DFT results

| crystal | system | theory | remark | result |
|---|---|---|---|---|
| Si(111), with one OH on each top Si atom | ordered monolayer of the aminosilane C8H21NSi (O-H* + R-SiMe2(NMe2) → O-SiMe2R* + HNMe2, R = butyl), 3.13 molecules per nm², 2 per cell | rev-vdW-DF2 | this kind of calculation missed its lab check; such changes were mostly too negative | change in work function on coating (the step in the vacuum level, with no band bending) -0.39 eV |
| clean NiAl(110) | ordered monolayer of the amine C10H6F17N (R-NH2 → RNH2*, R = 1H,1H,2H,2H-perfluorodecyl), Γ = 3.46 molecules nm⁻², 2/cell | rev-vdW-DF2 | this kind of calculation missed its lab check; such changes were mostly too negative | change in work function on coating -1.45 eV |
| bare GaN(10-10) | ordered monolayer of the carboxylic acid C12H24O3 (R-COOH → RCOO* + H*, R = 11-hydroxyundecyl, H* on a surface anion), 4.06 molecules per nm², 2 per cell | rev-vdW-DF2 | this kind of calculation missed its lab check; such changes were mostly too negative | change in work function on coating (the step in the vacuum level, with no band bending) -0.24 eV |
| bare Rh(111) substrate | ordered monolayer of the carboxylic acid C5H10O2 (R-COOH → RCOO* + ½ H2, R = butyl), Γ = 5.36 molecules nm⁻², 1/cell | BEEF-vdW on rev-vdW-DF2 geometries | this kind of calculation missed its lab check; such changes were mostly too negative | change in work function on coating -1.53 eV |